[HSE06 (partly with r2SCAN force constants) + T-matrix and Boltzmann transport] 3C-SiC (F-43m), Ir substituting for Si, charge state +1, free-carrier scattering neglected, defect concentration 1 × 10²⁰ cm⁻³, T = 300 K, RTA (remark: the same calculation in r2SCAN missed its lab check on dopants that give free carriers; the defect's scattering is probably a little low; from a small supercell, whose images affect the defect strongly): phonon frequency (below which 50% of the heat is carried) = 6.6 THz, phonon mean free path (below which 50% of the heat is carried) = 90 nm
[PBEsol (partly with r2SCAN force constants) + T-matrix and Boltzmann transport] C (Fd-3m), Zn on C's site, charge -2, no free-carrier scattering, 1e20 defects/cm³, 300 K, relaxation-time approximation (remark: the same calculation in r2SCAN missed its lab check on dopants that give free carriers; from a small supercell, whose images affect the defect strongly): phonon frequency (below which 50% of the heat is carried) = 6.1 THz, phonon mean free path (below which 50% of the heat is carried) = 280 nm